Formula; Symmetry; Functional; Enthalpy of formation [eV atom⁻¹]
RbAlTe2; I4/mcm; r²SCAN+rVV10; -0.96
Sb5O6Cl3; R-3c; HSE06; -1.06
ordered BeGe0.5Si0.5P2; I-4; r²SCAN+rVV10; -0.40
LuV6S8; P2/c; r2SCAN; -1.45
In4AsP3; P-43m; r²SCAN+rVV10; -0.35
W5ReSi; P4/nmm; r2SCAN; -0.08
Ta2NbW2Re4; I4/mmm; r2SCAN; -0.27
Rb6Ta5V5O28; Cm; r2SCAN; -2.75